Computed values

orthorhombic S2Si in Ibam, +2.4% equibiaxial strain in (100), other strain components zero by HSE06@PBE → calculated bandgap 3.77 eV
CLi2N2 in I4/mmm, uniaxial strain ∥ [001]: -1% by DFT-PBE → calculated bandgap 3.71 eV
CdHgMgS3 in P3m1 by GW (G0W0@PBE) → calculated bandgap 1.33 eV
Ag2CdZr in Fm-3m by DFT-r2SCAN → calculated bandgap 0.00 eV
GeSi2Sn in P-4m2 by DFT-r2SCAN → calculated bandgap 0.41 eV
CHf2N in R3m by BLYP → calculated bandgap 0.00 eV
CSi in P3m1 by TPSS → calculated bandgap 1.88 eV; vs experiment: CSi (4H, P63mc): band gap = 3.2 eV (indirect)
CuGaTi2 in I4/mmm by DFT-PBEsol → calculated bandgap 0.00 eV